LaZr8 (I4/mmm), (001) slab, 4.5 Å slab by hybrid DFT (HSE06) -> calculated band gap 0.00 eV
GeSbSe (C2/m), two-dimensional crystal, 1L by vdW-DF3-opt1 -> electron affinity 4.43 eV
BaSrPtZn (R3m), magnesium dopant on a strontium site (MgSr), 1/7 substitution by AM05 -> density of states within about 0.4 eV of the Fermi level 0.584 states/eV per atom
TiMn2O6 (P-31m), neutral oxygen self-interstitial (O_{i}), 27-atom supercell, referenced to the pure elements by MS-B86bl (remark: not the ground state; doubtful: it includes the strain energy of another functional's geometry) -> formation energy 3.86 eV